Simulation summary

When C9H10 [No. 14] is calculated with HSE, the calculated VBM–CBM gap is 4.0 eV.